Ru4NiAl4Ge (space group #8)
functional: PET-OMat-S (machine-learned potential)
isotropic shear modulus μ (Hill approximation): 106.0 GPa
polycrystalline Young's modulus (Hill): 269.0 GPa
ω_max(Γ) of the simulation cell: 356.5 cm⁻¹
enthalpy of mixing ΔH_mix from the C2/m end members Ru4NiGe5 and Ru4NiAl5: -49.57 meV/atom
polycrystalline Poisson's ratio ν (Hill average): 0.269
longitudinal wave velocity of the polycrystalline aggregate: 6.456 km s⁻¹